First-principles data

Au1 Y3 Zn2(110) in P4/mmm, No. 123, slab thickness = 5.0 Å by PBEsol → D(E) averaged from about 0.2 eV below to about 0.2 eV above EF 1.299 states/eV per atom
C1 Mo3 N1 Ta1 in Imm2, No. 44 by PBEsol → D(E) averaged from about 0.2 eV below to about 0.2 eV above EF 0.404 states/eV per atom
C6 Nb2 Ta3 V1(010) in C2/m, No. 12, slab thickness = 14.0 Å by r2SCAN+SOC → D(E) averaged from about 0.2 eV below to about 0.2 eV above EF 0.432 states/eV per atom
As1 P3 in Cm, No. 8 by LDA → D(E) averaged from about 0.2 eV below to about 0.2 eV above EF 0.137 states/eV per atom
Sc4TiIn5 in P4/mmm, (110) surface, 8.8 Å film by r2SCAN+rVV10 → D(E) averaged from about 0.2 eV below to about 0.2 eV above EF 0.668 states/eV per atom, maximum local spin moment 1.191 μB
In1 Rh3 in I4/mmm, No. 139 by rev-vdW-DF2 → D(E) averaged from about 0.2 eV below to about 0.2 eV above EF 1.054 states/eV per atom, mean Fermi speed 1.894 10⁵ m/s
Co4 Zn1(110) in I4/m, No. 87, slab thickness = 3.9 Å by WC → D(E) averaged from about 0.2 eV below to about 0.2 eV above EF 1.181 states/eV per atom, spin polarization around the Fermi energy -74.22 %, maximum local spin moment 1.803 μB
Co4 Ge6 Zr1(001) in I-42m, No. 121, slab thickness = 4.3 Å by LDA → D(E) averaged from about 0.2 eV below to about 0.2 eV above EF 0.633 states/eV per atom
Al3 Ni1 Ru2(101) in P4/mmm, No. 123, slab thickness = 8.4 Å by HSE06 → D(E) averaged from about 0.2 eV below to about 0.2 eV above EF 0.336 states/eV per atom
As1 Hf1 P1 Zr1(11-20) in R3m, No. 160, slab thickness = 7.3 Å by HSE06 → D(E) averaged from about 0.2 eV below to about 0.2 eV above EF 0.283 states/eV per atom
Ag1 Bi1 Cl6 Cs1 in C2, No. 5 by PBEsol (remark: doubtful: the average over energy may be far from the value at the Fermi level itself, and can even change the other way) → D(E) averaged from about 0.2 eV below to about 0.2 eV above EF 0.598 states/eV per atom
Fe1 Ga1 Mn1 V1 in F-43m, No. 216 by PBEsol → D(E) averaged from about 0.2 eV below to about 0.2 eV above EF 0.687 states/eV per atom, mean Fermi speed 1.960 10⁵ m/s, spin polarization around the Fermi energy -80.61 %, G_VRH 118.1 GPa, VRH-averaged elastic modulus E 303.5 GPa, c11 352.3 GPa
Sc3PdAl3Si2 in P-62m by r2SCAN+D3(BJ) → D(E) averaged from about 0.2 eV below to about 0.2 eV above EF 0.371 states/eV per atom
Ag1 Au4 Nb1 in P4/mmm, No. 123 by MS-PBEl → D(E) averaged from about 0.2 eV below to about 0.2 eV above EF 0.469 states/eV per atom
Al5 Co1 Ir4(110) in P4/mmm, No. 123, slab thickness = 4.2 Å by r2SCAN → D(E) averaged from about 0.2 eV below to about 0.2 eV above EF 0.537 states/eV per atom, spin polarization around the Fermi energy -0.21 %, maximum local spin moment 1.594 μB
Co1 Ge3 Ti4(101) in I4/mcm, No. 140, slab thickness = 11.0 Å by r2SCAN+rVV10 → D(E) averaged from about 0.2 eV below to about 0.2 eV above EF 0.876 states/eV per atom
Ca1 N1 Ni1 P1 in P4/nmm, No. 129 by PBEsol → D(E) averaged from about 0.2 eV below to about 0.2 eV above EF 0.392 states/eV per atom, G_VRH 68.91 GPa, VRH-averaged elastic modulus E 175.8 GPa, c11 201.7 GPa, c12 78.77 GPa, c13 87.73 GPa
MAX-phase Ti2GaC(10-10), slab thickness = 10.5 Å by PBEsol → D(E) averaged from about 0.2 eV below to about 0.2 eV above EF 0.648 states/eV per atom
Ag1 Ca2 Pd2(100) in Immm, No. 71, slab thickness = 8.9 Å by r2SCAN+SOC → D(E) averaged from about 0.2 eV below to about 0.2 eV above EF 0.299 states/eV per atom
Fe4 Ga1 Ti3(110) in P4/mmm, No. 123, slab thickness = 8.2 Å by r2SCAN (remark: doubtful) → D(E) averaged from about 0.2 eV below to about 0.2 eV above EF 0.734 states/eV per atom, spin polarization around the Fermi energy -32.07 %, maximum local spin moment 2.238 μB
Mg1 Sb1 Zr1, (100) thin film, ≈11-Å-thick layer with the outermost Mg substituted by Zn, indices in the ordered crystal's lattice basis by vdW-DF3-opt2 → D(E) averaged from about 0.2 eV below to about 0.2 eV above EF 0.440 states/eV per atom
B2 Fe2 N3 Y3 in I4/mmm, No. 139 by optB86b-vdW+SOC → D(E) averaged from about 0.2 eV below to about 0.2 eV above EF 0.256 states/eV per atom, maximum local spin moment 1.366 μB, maximum absolute local orbital moment 0.050 μB
Ca2Mg2Cu, (11-20) film, about 8 Å thick (on the ordered crystal's own axes), with Ba for the outermost Ca by r2SCAN (remark: doubtful) → D(E) averaged from about 0.2 eV below to about 0.2 eV above EF 0.777 states/eV per atom
Bi2 Ni1 Pt1(10-10) in P-3m1, No. 164, slab thickness = 11.1 Å by r2SCAN+rVV10 → D(E) averaged from about 0.2 eV below to about 0.2 eV above EF 0.531 states/eV per atom